First-principles data

When a surface Al atom (bonded to 5 O, and to I of the adsorbate; 2.0 Å below the adsorbate-free surface's top heavy atom) beside intact adsorbed HfI4 on a-Al2O3 with OH coverage of 7.2 nm⁻² (surface concentration Γ = 0.90 nm⁻²) is calculated with HSE06 ΔSCF on r2SCAN+rVV10 geometries (remark: its lab check passed, but had no case like this; one small patch, and a learned potential made the glass; the surface is metastable, as it has a lower form; its calibration, in a metal, may not carry over; a bond of the surface opens), the binding energy E_b of the aluminum 2p3/2 level with respect to the vacuum level of the surface without adsorbates (calibrated to one measured line) is 79.56 eV. We ran HSE06 ΔSCF on r2SCAN+rVV10 geometries on a surface Al atom (bonded to 3 N, and to F of the adsorbate; 0.1 Å below the adsorbate-free surface's top heavy atom) beside intact adsorbed SF6 on clean AlN(10-10) (surface concentration Γ = 1.08 nm⁻²) (remark: its lab check passed, but had no case like this; its calibration, in a metal, may not carry over; at best metastable, as a reacted form is lower) and found that its binding energy E_b of the aluminum 2p3/2 level with respect to the vacuum level of the surface without adsorbates (calibrated to one measured line) is 78.38 eV. We ran RPBE ΔSCF on r2SCAN+rVV10 geometries on a surface Al atom (bonded to 6 Ru and 4 Al, and to B of the adsorbate; level with the adsorbate-free surface's top heavy atom) beside intact adsorbed BH3 on clean RuAl(110) (surface concentration Γ = 1.00 nm⁻²) (remark: its lab check passed, but had no case like this; partly dissociated, with a bond stretched by over 18%; its calibration, in a metal, may not carry over) and found that its Al 2p3/2 core-level binding energy relative to E_F (calibrated against one experimental peak) is 71.99 eV. We ran PBEsol ΔSCF on r2SCAN+rVV10 geometries on a surface Al atom (bonded to 6 Ni and 4 Al, and to C of the adsorbate; level with the adsorbate-free surface's top heavy atom) beside reacted InMe3 (split into C2H6In (on Al and Ni) and CH3 (on Al and Ni)) on clean NiAl(110) (surface concentration Γ = 1.08 nm⁻²) (remark: its lab check passed, but had no case like this; its calibration, in a metal, may not carry over; other products may be lower) and found that its Al 2p3/2 core-level binding energy relative to E_F (calibrated against one experimental peak) is 72.70 eV. When an Al atom (in C4H10AlO4; bonded to 2 O, and to 2 O of the surface) of the adsorbed product of the step O-AlMe(OiPr)* + O3 → O-Al(OiPr)(OOOMe)* (earlier: AlMe2(OiPr) monomer binds at O-H and loses Me as CH4) on α-cristobalite SiO2(101) surface with 4.9 single silanol groups per nm² (surface concentration Γ = 0.61 nm⁻²) is calculated with PBEsol ΔSCF on r2SCAN+rVV10 geometries (remark: its lab check passed, but had no case like this; its calibration, in a metal, may not carry over; the product may have lower forms), the binding energy E_b of the aluminum 2p3/2 level with respect to the vacuum level of the surface without adsorbates (calibrated to one measured line) is 80.08 eV. We ran r2SCAN ΔSCF on r2SCAN+rVV10 geometries on an Al atom (bonded to 3 C, and to O of the surface) of intact adsorbed AlEt3 on fully oxygen-covered TiN(111), with the O adatoms extending the N sublattice and a third of them carrying H (surface concentration Γ = 1.08 nm⁻²) (remark: its lab check passed, but had no case like this; an idealized termination; its calibration, in a metal, may not carry over) and found that its Al 2p3/2 core-level binding energy relative to E_F (calibrated against one experimental peak) is 72.62 eV.